{"formula": "BaCaPb₂Ti₄O₁₂", "sg": "#38", "xc": "SCAN", "remark": "doubtful: it relaxed to a cell whose proportions differ from the given one's by over 8%", "energy of mixing from BaPbTi2O6 and CaPbTi2O6 in the Pmm2 structure [meV/atom]": 2.425}